CH3* → CH2* + H* on Rh(111)
functional: rev-vdW-DF2
C-H separation at the saddle point for the dissociating bond: 1.58 Å
ν‡ (magnitude of the imaginary frequency, fixed slab): 795 cm-1
net Bader charge of the adsorbate at the transition state: -0.20 e
ZPE correction to the forward barrier: -0.12 eV

the reaction CH3CO* → CH2CO* + H* on Ir(111) precovered with 15.5 Zn per nm², 1.03 nm² cell
functional: rev-vdW-DF2
C-H separation at the saddle point for the dissociating bond: 1.80 Å
ν‡ (magnitude of the imaginary frequency, fixed slab): 688 cm-1
net Bader charge of the adsorbate at the transition state: -0.89 e
ZPE correction to the forward barrier: -0.20 eV

CH2CHCH2* → CH2CHCH* + H* on Al/Ir-terminated IrAl(110)
functional: rev-vdW-DF2
C-H separation at the saddle point for the dissociating bond: 1.45 Å
ν‡ (magnitude of the imaginary frequency, fixed slab): 703 cm-1
net Bader charge of the adsorbate at the transition state: -0.45 e
ZPE correction to the forward barrier: -0.16 eV

reaction C6H6* → cyclo[CCHCHCHCHCH]* + H* on Si-terminated tetragonal MoSi2(112) precovered with 16.9 Si per nm², lateral cell area: 1.24 nm²
functional: rev-vdW-DF2
remark: the layer has a lower arrangement that the search missed; the surface itself rearranges; counts from the reactant's rearranged layer; the top may be too high, as its layer is in a higher form than the reactant's
C-H separation at the saddle point for the dissociating bond: 1.81 Å
ν‡ (magnitude of the imaginary frequency, fixed slab): 789 cm-1
net Bader charge of the adsorbate at the transition state: -2.83 e
ZPE correction to the forward barrier: -0.19 eV

reaction cyclo[CH2CH2CH2CH2CH]* → cyclo[CH2CH2CH2CHCH]* + H* on Ni/Si-terminated NiSi(010) (axes b < a < c)
functional: rev-vdW-DF2
C-H separation at the saddle point for the dissociating bond: 1.95 Å
ν‡ (magnitude of the imaginary frequency, fixed slab): 234 cm-1
net Bader charge of the adsorbate at the transition state: -0.68 e
ZPE correction to the forward barrier: -0.16 eV

reaction tmm* → CH2C(CH)CH2* + H* on Ru(0001), tmm: trimethylenemethane
functional: rev-vdW-DF2
C-H separation at the saddle point for the dissociating bond: 1.60 Å
ν‡ (magnitude of the imaginary frequency, fixed slab): 811 cm-1
net Bader charge of the adsorbate at the transition state: -0.57 e
ZPE correction to the forward barrier: -0.18 eV

the reaction CCHCHCCCHO* → CCHCHCCCO* + H* on Mo(111)
functional: rev-vdW-DF2
C-H separation at the saddle point for the dissociating bond: 1.45 Å
ν‡ (magnitude of the imaginary frequency, fixed slab): 663 cm-1
net Bader charge of the adsorbate at the transition state: -3.04 e
ZPE correction to the forward barrier: -0.14 eV

reaction Ti(Cp)* → Ti(cyclo[CCHCHCHCH])* + H* on N/Ti-terminated TiN(100)
functional: rev-vdW-DF2
C-H separation at the saddle point for the dissociating bond: 1.63 Å
ν‡ (magnitude of the imaginary frequency, fixed slab): 1198 cm-1
net Bader charge of the adsorbate at the transition state: 0.32 e
ZPE correction to the forward barrier: -0.16 eV

the reaction CH3CH2CH2* → CH3CHCH2* + H* on Al/Co-terminated CoAl(110)
functional: rev-vdW-DF2
C-H separation at the saddle point for the dissociating bond: 1.44 Å
ν‡ (magnitude of the imaginary frequency, fixed slab): 672 cm-1
net Bader charge of the adsorbate at the transition state: -0.57 e
ZPE correction to the forward barrier: -0.11 eV

the reaction Ir(CH2CHCH2)3* → Ir(CH2CHCH2)2(CH2CCH2)* + H* on Si-terminated IrSi(011) (axes b < a < c)
functional: rev-vdW-DF2
C-H separation at the saddle point for the dissociating bond: 1.75 Å
ν‡ (magnitude of the imaginary frequency, fixed slab): 423 cm-1
net Bader charge of the adsorbate at the transition state: -0.50 e
ZPE correction to the forward barrier: -0.18 eV

reaction Cu(dmap)2* → Cu(CH3N(CH3)CH2CH(CH2)O)(dmap)* + H* on Al-terminated θ-CuAl2(001) precovered with 3.8 CH3 per nm², 1.83 nm² cell, dmap: 1-dimethylamino-2-propoxide
functional: rev-vdW-DF2
remark: the surface itself rearranges; the layer rearranges into a higher form than its reference, and a lower one may exist; the search may have missed a lower arrangement of the layer
C-H separation at the saddle point for the dissociating bond: 1.64 Å
ν‡ (magnitude of the imaginary frequency, fixed slab): 1219 cm-1
net Bader charge of the adsorbate at the transition state: -3.04 e
ZPE correction to the forward barrier: -0.21 eV

CHNH* → CNH* + H* on Co/Si-terminated CoSi2(110)
functional: rev-vdW-DF2
C-H separation at the saddle point for the dissociating bond: 1.67 Å
ν‡ (magnitude of the imaginary frequency, fixed slab): 678 cm-1
net Bader charge of the adsorbate at the transition state: -1.28 e
ZPE correction to the forward barrier: -0.17 eV

CH2CNHCH2* → CH2CNHCH* + H* on Co/Si-terminated CoSi(100)
functional: rev-vdW-DF2
C-H separation at the saddle point for the dissociating bond: 1.62 Å
ν‡ (magnitude of the imaginary frequency, fixed slab): 738 cm-1
net Bader charge of the adsorbate at the transition state: -0.87 e
ZPE correction to the forward barrier: -0.14 eV

splitting of adsorbed CH3C(CH2)CH3 into adsorbed CH3C(CH2)CH2 and one hydrogen adatom on the nitrogen-terminated (10-11) plane of epsilon-phase TaN
functional: rev-vdW-DF2
C-H separation at the saddle point for the dissociating bond: 1.60 Å
ν‡ (magnitude of the imaginary frequency, fixed slab): 986 cm-1
net Bader charge of the adsorbate at the transition state: -0.89 e
ZPE correction to the forward barrier: -0.11 eV

C2H2* → CHC* + H* on Al/Ni-terminated NiAl(110)
functional: rev-vdW-DF2
C-H separation at the saddle point for the dissociating bond: 1.53 Å
ν‡ (magnitude of the imaginary frequency, fixed slab): 817 cm-1
net Bader charge of the adsorbate at the transition state: -1.54 e
ZPE correction to the forward barrier: -0.17 eV

the reaction CH2* → CH* + H* on Si-terminated NbSi2(10-12)
functional: rev-vdW-DF2
C-H separation at the saddle point for the dissociating bond: 1.62 Å
ν‡ (magnitude of the imaginary frequency, fixed slab): 1052 cm-1
net Bader charge of the adsorbate at the transition state: -1.69 e
ZPE correction to the forward barrier: -0.13 eV

CH3CH2C* → CH3CHC* + H* on Al/Sc-terminated Al3Sc(111)
functional: rev-vdW-DF2
C-H separation at the saddle point for the dissociating bond: 1.60 Å
ν‡ (magnitude of the imaginary frequency, fixed slab): 995 cm-1
net Bader charge of the adsorbate at the transition state: -1.98 e
ZPE correction to the forward barrier: -0.16 eV

decomposition CH3C(CH)O* → CH3C(C)O* + H* over MnP-structured RhSi (011), Si termination, axes b < a < c
functional: rev-vdW-DF2
C-H separation at the saddle point for the dissociating bond: 1.64 Å
ν‡ (magnitude of the imaginary frequency, fixed slab): 768 cm-1
net Bader charge of the adsorbate at the transition state: -1.54 e
ZPE correction to the forward barrier: -0.16 eV

CH2CH2OH* → CH2CHOH* + H* on Cu(111)
functional: rev-vdW-DF2
C-H separation at the saddle point for the dissociating bond: 1.55 Å
ν‡ (magnitude of the imaginary frequency, fixed slab): 920 cm-1
net Bader charge of the adsorbate at the transition state: -0.22 e
ZPE correction to the forward barrier: -0.19 eV

reaction CH4* → CH3* + H* on Al-terminated RuAl(100) precovered with 5.6 CH3 per nm², lateral cell area: 1.07 nm²
functional: rev-vdW-DF2
C-H separation at the saddle point for the dissociating bond: 1.54 Å
ν‡ (magnitude of the imaginary frequency, fixed slab): 1394 cm-1
net Bader charge of the adsorbate at the transition state: -0.54 e
ZPE correction to the forward barrier: -0.14 eV

reaction Ti(C6H6)* → Ti(cyclo[CCHCHCHCHCH])* + H* on Si-terminated TiSi(210) (axes b < c < a)
functional: rev-vdW-DF2
remark: the barrier may be too low, as DFT didn't follow the whole path
C-H separation at the saddle point for the dissociating bond: 1.71 Å
ν‡ (magnitude of the imaginary frequency, fixed slab): 581 cm-1
net Bader charge of the adsorbate at the transition state: -0.06 e
ZPE correction to the forward barrier: -0.16 eV

decomposition CH3CH2CHCH* → CH3CHCHCH* + H* over Si-terminated PtSi(011), indexed with b < a < c
functional: rev-vdW-DF2
C-H separation at the saddle point for the dissociating bond: 1.68 Å
ν‡ (magnitude of the imaginary frequency, fixed slab): 734 cm-1
net Bader charge of the adsorbate at the transition state: -1.01 e
ZPE correction to the forward barrier: -0.16 eV

the reaction CH3OH* → CH2OH* + H* on Al-terminated γ-TiAl(110)
functional: rev-vdW-DF2
C-H separation at the saddle point for the dissociating bond: 1.54 Å
ν‡ (magnitude of the imaginary frequency, fixed slab): 1340 cm-1
net Bader charge of the adsorbate at the transition state: -0.86 e
ZPE correction to the forward barrier: -0.19 eV

surface step CH2CHC(O)CHCHCHCH* + O* → CH2CHC(O)CHCHCHC* + OH* on the (111) face of nickel
functional: rev-vdW-DF2
remark: close to its periodic image, so may depend on the cell's size
C-H separation at the saddle point for the dissociating bond: 1.44 Å
r(H···O) of the newly forming bond in the transition structure: 1.26 Å
ν‡ (magnitude of the imaginary frequency, fixed slab): 1627 cm-1
net Bader charge of the adsorbate at the transition state: -1.72 e
ZPE correction to the forward barrier: -0.14 eV